* GeSi$_{2}$N$_{4}$ (No. 6), neutral V$_\text{N}$ (site 2 of 8), 28-site supercell, all Δμ = 0 relative to the elemental phases: MACE-MPA-0 (machine-learned potential) ΔE$_{f}$ 3.49 eV
* LiHg$_{3}$ (No. 194), neutral Hg$_\text{Li}$, in the mercury-rich limit, using a cell of 24 atoms: r²SCAN+D3(BJ) (remark: doubtful: it includes the strain energy of another functional's geometry) ΔE$_{f}$ 0.23 eV
* cubic strontium fluoride, neutral V$_\text{F}$, in the fluorine-rich limit, using a cell of 24 atoms: optB86b-vdW (remark: doubtful: it includes the strain energy of another functional's geometry) ΔE$_{f}$ 6.79 eV
* SiGe (No. 4), neutral V$_\text{Si}$ (site 1 of 8), in the germanium-rich limit, using a cell of 32 atoms: SevenNet-l3i5 (machine-learned potential) ΔE$_{f}$ 2.51 eV